r2SCAN meta-GGA run on CsO (Cmce), +2.25% uniaxial strain along [010] (remark: doubtful: two programs disagree under PBEsol) finished: shortest distance from O to its first shell of neighbours = 1.495 Å, longest distance from O to its first shell of neighbours = 1.495 Å
DFT (PBEsol) run on Ga2AlBP4 (R3m, #160), (11-20) in-plane biaxial strain of -0.75% finished: energy relative to the unstrained cell = 1.343 meV/atom, mean in-plane stress, positive in tension = -1.604 GPa